Crystal; System; Method; Remark; Result
amorphous gallium-zinc oxide (2:1 Ga:Zn); "Ga atom (bonded to 4 O; 3.18 Å from the defect) at interstitial H (charge -1; as H on metal; nearest metals Ga at 1.6 Å, Zn at 1.8 Å, Ga at 2.9 Å, Ga at 3.2 Å and Zn at 3.2 Å)"; DFT-r2SCAN; "such values missed their lab check; a learned potential made the glass; usually not the lowest form at this charge; includes a lasting rearrangement of the glass"; "quadrupole coupling C_Q of ⁷¹Ga 15.5 MHz; field-gradient asymmetry η 0.75"
amorphous indium-gallium oxide (1:1 In:Ga); Ga atom (bonded to 5 O at 1.89 to 2.14 Å), defect-free, melt-quenched sample 4; LAK on r2SCAN geometries; "such values missed their lab check; a learned potential made the glass"; quadrupole coupling C_Q of ⁷¹Ga -18.1 MHz
amorphous InGaZnO_x (In/Ga/Zn molar ratio 3/1/2); "Ga atom (bonded to 4 O; 2.59 Å from the defect) at an O vacancy (charge +2; the missing O was bonded to 2 In and 1 Ga; nearest metals In at 2.3 Å, In at 2.4 Å, Ga at 2.6 Å, Zn at 3.4 Å and Ga at 3.5 Å)"; DFT-r2SCAN; "such values missed their lab check; a learned potential made the glass"; "quadrupole coupling C_Q of ⁷¹Ga -18.9 MHz; field-gradient asymmetry η 0.88"
melt-quenched amorphous InGaZnO4 (quench rate 270 K/ps); Ga atom (bonded to 4 O at 1.81 to 1.89 Å), defect-free, melt-quenched sample 5; DFT-r2SCAN; "such values missed their lab check; a learned potential made the glass"; "quadrupole coupling C_Q of ⁷¹Ga -20.6 MHz; field-gradient asymmetry η 0.63"
amorphous Ga-Zn oxide (Ga:Zn = 5:1); "Ga atom (bonded to 5 O; 3.77 Å from the defect) at interstitial H (charge -1; as H on metal; nearest metals Ga at 1.5 Å, Ga at 2.0 Å, Ga at 3.2 Å, Zn at 3.3 Å and Ga at 3.6 Å)"; LAK on r2SCAN geometries; "such values missed their lab check; a learned potential made the glass; usually not the lowest form at this charge; includes a lasting rearrangement of the glass; the sign means little, as η is near 1"; quadrupole coupling C_Q of ⁷¹Ga 12.2 MHz
amorphous In-Ga-Zn oxide (In:Ga:Zn = 1:3:2); "Ga atom (bonded to 4 O; 2.81 Å from the defect) at an O vacancy holding one H (charge +1; as H on metal; the missing O was bonded to 1 In and 2 Ga; nearest metals Ga at 1.8 Å, In at 2.1 Å, Ga at 2.8 Å, Ga at 3.2 Å and Ga at 3.2 Å)"; DFT-r2SCAN; "such values missed their lab check; a learned potential made the glass"; "quadrupole coupling C_Q of ⁷¹Ga -10.1 MHz; field-gradient asymmetry η 0.56"
amorphous InGaZnO_x (In/Ga/Zn molar ratio 2/1/2); "Ga atom (bonded to 5 O; 3.33 Å from the defect) at interstitial H (charge +1; as a hydroxyl; nearest metals Ga at 2.3 Å, Ga at 2.3 Å, Zn at 2.7 Å, In at 2.8 Å and Zn at 3.0 Å)"; HSE06 on r2SCAN geometries; "such values missed their lab check; a learned potential made the glass"; quadrupole coupling C_Q of ⁷¹Ga 14.9 MHz
amorphous In-Ga-Zn oxide (In:Ga:Zn = 2:2:1); Ga atom (bonded to 4 O at 1.83 to 1.94 Å), defect-free, quenched sample 7; LAK on r2SCAN geometries; "such values missed their lab check; a learned potential made the glass"; quadrupole coupling C_Q of ⁷¹Ga 20.0 MHz
amorphous Ga2O3; "Ga atom (bonded to 5 O; 3.38 Å from the defect) at interstitial H (charge +1; as a hydroxyl; nearest metals Ga at 2.4 Å, Ga at 2.5 Å, Ga at 2.8 Å, Ga at 3.3 Å and Ga at 3.3 Å)"; LAK on r2SCAN geometries; "such values missed their lab check; a learned potential made the glass; includes a lasting rearrangement of the glass"; quadrupole coupling C_Q of ⁷¹Ga -21.3 MHz
amorphous InGaZnO_x (In/Ga/Zn molar ratio 1/1/2); Ga atom (bonded to 4 O at 1.82 to 1.87 Å), defect-free, melt-quenched sample 5; LAK on r2SCAN geometries; "such values missed their lab check; a learned potential made the glass; the sign means little, as η is near 1"; quadrupole coupling C_Q of ⁷¹Ga -7.7 MHz
amorphous gallium-zinc oxide (1:1 Ga:Zn); "Ga atom (bonded to 4 O; 3.09 Å from the defect) at an O vacancy holding one H (charge -1; as H on metal; the missing O was bonded to 2 Ga and 2 Zn; nearest metals Ga at 1.3 Å, Zn at 1.8 Å, Zn at 2.1 Å, Zn at 3.2 Å and Zn at 3.4 Å)"; DFT-r2SCAN; "such values missed their lab check; a learned potential made the glass; metals trap two of the electrons, and in HSE06 such forms are almost never as stable as charge +1"; "quadrupole coupling C_Q of ⁷¹Ga -13.8 MHz; field-gradient asymmetry η 0.41"
amorphous InGaZnO_x (In/Ga/Zn molar ratio 1/2/1); "Ga atom (bonded to 5 O; 3.81 Å from the defect) at interstitial H (charge -1; as H on metal; nearest metals Ga at 1.6 Å, Zn at 2.1 Å, Ga at 2.7 Å, Ga at 3.1 Å and Ga at 3.2 Å)"; LAK on r2SCAN geometries; "such values missed their lab check; a learned potential made the glass; usually not the lowest form at this charge; includes a lasting rearrangement of the glass"; quadrupole coupling C_Q of ⁷¹Ga -9.0 MHz